Crystal & Space group & System & Functional & Remark & Ionization potential [eV] & experimental value \\
\hline
Bi2Mg2Ca & - & (11-20) thin film, about 10 Å thick & HSE06 & - & 4.38 & - \\
BiSb3Te6 & - & neutral Te vacancy (site 6 of 6) in a sheet, 20-atom cell & PBEsol+D3(BJ) & doubtful & 4.66 & - \\
GaSe (gallium selenide) & - & two-dimensional crystal & MS2 & - & 6.00 & - \\
HfZrSeSO4 & - & sheet & LDA & doubtful & 5.22 & - \\
hexagonal gallium phosphide & - & (10-10) face, 13.3 Å film & HSE06@PBE & - & 5.64 & GaP (F-43m): ionisation energy = 6.01 eV \\
CoMnF4 & - & (100) thin film, about 10 Å thick ({110} on the underlying tetragonal axes), with Cl for the outermost F & PBE+U & - & 5.86 & - \\
CsSrCl3 (cesium strontium chloride) & Cmcm, No. 63 & (110) face, 4.1 Å film & HSE06@PBE & - & 7.44 & - \\
Sb2Te3 (antimony telluride) & R-3m, No. 166 & two-dimensional crystal, 3 layers & PBE+D3(BJ) & - & 4.56 & - \\
SnSSe & P3m1, No. 156 & two-dimensional crystal, 1 layer & LDA & doubtful & 6.44 & - \\
ZrO2 & P42/nmc & (100) surface, 3.6 Å film & HSE06 & - & 7.27 & - \\
rutile-type silica & - & (100) face, 6.3 Å film & r²SCAN+rVV10 & - & 9.17 & SiO2 (amorphous): ionisation energy = 9.4 eV \\
MoW4S10 & Cm, No. 8 & two-dimensional crystal, 1 layer & PBE+D3(BJ) & - & 5.73 & - \\